Simulation summary

HSE12 run on PNO2F6 [C2/m, monoclinic] finished: calculated band-gap energy = 6.33 eV